Simulation summary

Calculations on K2Sn(OH)6 in R-3 with r²SCAN yield a K-projected mean phonon frequency of 126 1/cm, a Sn-projected mean phonon frequency of 195 1/cm, an O-projected mean phonon frequency of 388 1/cm and a H-projected mean phonon frequency of 1694 1/cm.
With r2SCAN+U, we obtain for MgFe2SnO6 in R3 a Mg-projected mean phonon frequency of 318 1/cm, a Fe-projected mean phonon frequency of 252 1/cm, a Sn-projected mean phonon frequency of 209 1/cm and an O-projected mean phonon frequency of 449 1/cm.